{"formula": "Ta diffusion in bulk fcc Cu", "xc": "PBEsol", "remark": "the same calculation in r2SCAN missed its lab check", "energy of substitutional Ta relative to the lowest-energy Ta configuration there [eV]": 0.00, "energy of the Ta_Cu–V_Cu pair relative to the most stable Ta state there [eV]": 1.22}
{"formula": "AlN(0001), with NH2 on three in four of the top Al atoms and NH3 on the rest", "case": "reaction N-H* + Hf(MeCp)2Me2 → N-Hf(MeCp)2Me* + CH4 (with that N pulled off the surface in the product's settled form, so that the unit has no bond to the surface; Hf(MeCp)2Me2 = dimethylbis(methylcyclopentadienyl)hafnium), 1.00 nm² cell, gas at 10 Pa", "xc": "transition-state theory on optB88-vdW//r2SCAN+rVV10", "remark": "r2SCAN+rVV10 missed its lab check on sticking probabilities; a product has no bond to the surface, and might desorb; the polar slab has an unscreened field; the saddle covers only part of the step", "log10 of the net rate per site in s⁻¹ at 150 °C, for this reaction in the absence of competing ones": -16.4, "log10 of the net rate per site in s⁻¹ at 250 °C, for this reaction in the absence of competing ones": -13.7, "log10 of the net rate per site in s⁻¹ at 350 °C, for this reaction in the absence of competing ones": -11.8, "log10 of the net rate per site in s⁻¹ at 450 °C, for this reaction in the absence of competing ones": -10.5}
{"formula": "wurtzite Al0.75Sc0.25N with Y on 8.33% of the cation sites", "case": "(0001) film at -2% biaxial strain, one quasi-random Al32Sc12Y4N48 cell, lowest unconstrained path found for polarization reversal in 48 formula units", "xc": "HSE06 on r2SCAN+rVV10 geometries", "calculated band gap (at the transition state) [eV]": 4.21}
{"formula": "the aqueous cleavage of the Si-O bond of Si(OSiH3)F2-OSiH3 (a cluster model of SiO2) by H3PO4 with H3O⁺", "case": "3 further explicit waters, etchant at 1 mol/L, its parts already together, associative path", "xc": "ωB97M-V/SMD//B3LYP-D4", "remark": "this method missed its lab check; in ωB97M-V/SMD it lies below a neighboring minimum, so is no barrier from that side", "Gibbs free energy of the first transition state (Si-O bond formation) relative to the separated reactants at 25 °C [kJ mol⁻¹]": 52.4, "relative free energy of the second transition structure (H transfer) at 25 °C, with the sum of the isolated reactants set to zero [kJ mol⁻¹]": 47.3}